First-principles data

## Al₂FeSc (P4/mmm, #123), point defect Sc_Al⁰, 32 atoms/cell
PBEsol results
average nearest-neighbor outward relaxation at the defect site: 0.040 Å
largest atomic shift in the host crystal: 0.085 Å

## Sn₂TaSSe₅ (P3m1, #156), point defect S_Se⁰ (site 2 of 5), 36 atoms/cell
r²SCAN+D3(BJ) results
average nearest-neighbor outward relaxation at the defect site: -0.021 Å
largest atomic shift in the host crystal: 0.026 Å